DFT results

1. tetragonal HfW₂CrN₂(110) surface [P4mm], thickness t = 8.6 Å: PBEsol (remark: doubtful) work function 3.83 eV
2. A15 triniobium aluminide [Pm3̄n], Zr-on-Nb substitution, dopant: Zr, 8.33%: PBE (remark: doubtful: the average over energy may be far from the value at the Fermi level itself, and can even change the other way) average DOS within approximately ±0.4 eV of the Fermi level 1.288 states/eV per atom
3. CsAg2I3 [Cmcm]: PBEsol Debye temperature from elastic constants 99.57 K
4. CsCl-type SiRu [Pm3̄m], neutral vacant Si site, Ru-rich environment, 32 atoms per supercell: PBE (remark: doubtful: it includes the strain energy of another functional's geometry) energy of formation -0.22 eV
5. rhombohedral MgSbSe₃ [R3̄]: PET-MAD-S 1.6+D3(BJ) (machine-learned potential) ΔE_f -0.60 eV/atom
6. alpha-quartz germanium dioxide [P3₂21], neutral vacant Ge site, Ge-rich environment, 27 atoms per supercell: rSCAN (remark: doubtful: it includes the strain energy of another functional's geometry) energy of formation 12.12 eV
7. AlGa3As4 [Cm], (010) surface, 9.9 Å film: HSE06@PBE calculated band gap 1.91 eV; vs lab value: Ga0.75Al0.25As (alloy, F-43m): band gap 1.81 eV (film, 300 K, direct, reflectivity)
8. CoAgAl [P3m1], (11-20) surface, 5.6 Å film: r²SCAN work function 4.15 eV
9. orthorhombic silver(II) fluoride, two-dimensional structure, 2-layer-thick film: r2SCAN+D3(BJ) energy of cleavage 0.70 J m⁻²
10. monoclinic ScInGaAl₂N₅ [Cm]: PET-OMat-S (machine-learned potential) ΔE_f -0.95 eV/atom
11. tetragonal Ag₄WO₄ [I4/mmm]: PBEsol electron effective mass 0.29 m_0
12. tetragonal RuCuAl₄ [I422], neutral Cu on the Ru site, 24-atom supercell: PBEsol average displacement of first-nearest-neighbor atoms away from the defect site 0.005 Å, greatest distance moved by any host atom 0.082 Å
13. Sn2Si2S2Te3Se3, sheet: PBE (remark: doubtful: it includes the strain energy of another functional's geometry) ΔE_f -0.17 eV/atom
14. fcc copper(111) surface, thickness t = 4.2 Å: PBEsol average DOS within approximately ±0.2 eV of the Fermi level 0.336 states/eV per atom
15. orthorhombic VPtNi(110) surface [Pmmm], thickness t = 8.5 Å: PBE work function 4.84 eV
16. indium antimonide-I(110) surface, thickness t = 9.1 Å: SevenNet-0 (machine-learned potential) surface energy per unit area 0.32 J m⁻²